* monoclinic HfO2 [P21/c], S on O's site next to Ti on Hf's site, charge +1, spin 1/2, on the O site with 3 Hf at a mean 2.08 Å, about C1 symmetry, nucleus: O with 4 Hf at 2.15 to 2.26 Å, 2.89 Å from the atom with the most spin: r2SCAN on HSE06 geometries (remark: this charge is never the stable one) ¹⁷O quadrupole coupling constant -0.58 MHz, Voronoi spin population of the atom 0.041 electrons
* alpha-Al2O3 [R-3c], C on Al's site next to Ga on Al's site, charge +3, spin 1, about C1 symmetry, nucleus: O with 4 Al at 1.87 to 2.07 Å, 2.44 Å from the atom with the most spin: r2SCAN on HSE06 geometries (remark: the sign means little, as η is near 1) ¹⁷O quadrupole coupling constant 1.20 MHz
* HfZrO4 [Pc], Ta on Hf's site next to interstitial O, polar orthorhombic phase, Hf and Zr in alternate (001) planes, charge -2, spin 1/2, about C1 symmetry, nucleus: O with 2 Zr at 2.01 to 2.17 Å and 1 Ta at 2.10 Å, 2.1 Å from the atom with the most spin: r2SCAN on HSE06 geometries ¹⁷O quadrupole coupling constant 2.39 MHz, Voronoi spin population of the atom 0.043 electrons
* cubic C [Fd-3m, no. 227], substitutional S impurity complexed with a substitutional O impurity, charge +1, spin 1/2, about Cs symmetry, nucleus: O with 2 C at 1.39 Å, part of the defect, 2.02 Å from the atom with the most spin: r2SCAN on HSE06 geometries ¹⁷O quadrupole coupling constant -13.3 MHz, Voronoi spin population of the atom 0.085 electrons
* wurtzite ZnO, Bi incorporated on the Zn sublattice, charge +2, spin 1/2, about C3v symmetry, nucleus: O with 4 Zn at 1.98 to 2.07 Å, 3.16 Å from the atom with the most spin: r2SCAN on HSE06 geometries ¹⁷O quadrupole coupling constant 0.18 MHz, Voronoi spin population of the atom 0.015 electrons
* zircon (ZrSiO4), O-site vacancy complexed with Al incorporated on the Si sublattice, charge +2, spin 1/2, about C1 symmetry, nucleus: O with 1 Si at 1.62 Å and 2 Zr at 2.18 to 2.28 Å, 2.45 Å from the atom with the most spin: DD-PBE0 on HSE06 geometries (remark: the sign means little, as η is near 1) ¹⁷O quadrupole coupling constant -2.69 MHz
* beta-Ga2O3 [C2/m, no. 12], In incorporated on the Ga sublattice complexed with Fe incorporated on the Ga sublattice, charge +1, spin 2, on the Ga site with 6 O at a mean 2.00 Å and the Ga site with 6 O at a mean 2.00 Å, about C1 symmetry, nucleus: O with 3 Ga at 1.86 to 2.07 Å and 1 Fe at 2.10 Å, 2.1 Å from the atom with the most spin: r2SCAN on HSE06 geometries (remark: the ground state is unsure) ¹⁷O quadrupole coupling constant -2.33 MHz, Voronoi spin population of the atom 0.106 electrons
* anatase TiO2, Y incorporated on the Ti sublattice complexed with F incorporated on the O sublattice, charge +1, spin 1/2, about C2v symmetry, nucleus: O with 3 Ti at 1.92 to 1.99 Å, 2.69 Å from the atom with the most spin, mean of 4 alike: r2SCAN on HSE06 geometries (remark: a lower, rearranged state exists; the sign means little, as η is near 1) ¹⁷O quadrupole coupling constant 1.06 MHz
* monoclinic ZrO2 [P2_1/c, no. 14], Nb incorporated on the Zr sublattice complexed with Ge incorporated on the Zr sublattice, charge 0, spin 1/2, about C1 symmetry, nucleus: O with 1 Ge at 1.84 Å and 2 Zr at 2.07 to 2.17 Å, 1.84 Å from the atom with the most spin: r2SCAN on HSE06 geometries (remark: this charge is never the stable one) ¹⁷O quadrupole coupling constant -3.76 MHz, Voronoi spin population of the atom 0.079 electrons
* α-quartz SiO2, Os incorporated on the Si sublattice, charge -1, spin 3/2, about C2 symmetry, nucleus: O with 1 Si at 1.60 Å and 1 Os at 1.94 Å, 1.94 Å from the atom with the most spin, mean of 2 alike: DD-PBE0 on HSE06 geometries (remark: the sign means little, as η is near 1) ¹⁷O quadrupole coupling constant -3.99 MHz
* cubic Y2O3 [Ia-3, no. 206], Sn incorporated on the Y sublattice, charge 0, spin 1/2, on the Y site with 6 O at a mean 2.28 Å, about S6 symmetry, nucleus: O with 3 Y at 2.26 to 2.33 Å and 1 Sn at 2.27 Å, 2.27 Å from the atom with the most spin, mean of 6 alike: r2SCAN on HSE06 geometries (remark: this charge is never the stable one) ¹⁷O quadrupole coupling constant -3.17 MHz, Voronoi spin population of the atom 0.082 electrons
* B1 MgO, Zn incorporated on the Mg sublattice, charge +1, spin 1/2, about D2h symmetry, nucleus: O with 1 Zn at 2.07 Å and 5 Mg at 2.11 to 2.16 Å, 2.9 Å from the atom with the most spin, mean of 2 alike: r2SCAN on HSE06 geometries ¹⁷O quadrupole coupling constant -3.47 MHz, Voronoi spin population of the atom 0.102 electrons
* HfSiO4 [I41/amd], Co on Hf's site, charge -2, spin 3/2, about Cs symmetry, nucleus: O with 1 Si at 1.60 Å, 1 Co at 2.05 Å and 1 Hf at 2.16 Å, 2.05 Å from the atom with the most spin: r2SCAN on HSE06 geometries (remark: the sign means little, as η is near 1) ¹⁷O quadrupole coupling constant 2.62 MHz
* rutile GeO2 [P4_2/mnm, no. 136], Y incorporated on the Ge sublattice, charge 0, spin 1/2, about Cs symmetry, nucleus: O with 3 Ge at 1.88 to 1.93 Å, 2.58 Å from the atom with the most spin, mean of 2 alike: r2SCAN on HSE06 geometries ¹⁷O quadrupole coupling constant 7.00 MHz, Voronoi spin population of the atom 0.051 electrons